DFT results

Crystal, Symmetry, System, Functional, Unpaired electron number in the q = +1 state, Unpaired electron number in the q = 0 state, Unpaired electron number in the q = -1 state
MgSnP2, I-42d, O on P's site, r²SCAN with HSE06 band edges, 0.00, 1, 0.00